Sr3GeO (space group Pnma, orthorhombic), biaxially strained by -0.75% in the (001) plane by DFT-r2SCAN => conduction-band effective mass 0.18 m₀
AlAsO4 (space group P1) by WC => conduction-band effective mass 0.73 m₀
ordered Mg0.5Hg0.25Zn0.25Se0.75S0.25 (space group Cm, monoclinic) by GLLB-SC => conduction-band effective mass 0.18 m₀
BaNb2O6 (space group Pmma, orthorhombic), biaxially strained by -0.8% in the (010) plane by DFT-r2SCAN (remark: doubtful: the result may have an error that comes from the set-up or the analysis) => conduction-band effective mass 0.66 m₀
UCd2P2O10 (space group C2/m, monoclinic) by PBEsol+U (remark: doubtful) => conduction-band effective mass 6.12 m₀
Li3SbSSe3 (space group R3m, rhombohedral) by DFT-r2SCAN => conduction-band effective mass 0.65 m₀
MgZn6S6Se (space group R3m, rhombohedral), biaxially strained by +1% in the (0001) plane by DFT-r2SCAN => conduction-band effective mass 0.19 m₀
La2SiO5 (space group C2/c, monoclinic), biaxially strained by +1.5% in the (001) plane by DFT-r2SCAN => conduction-band effective mass 0.78 m₀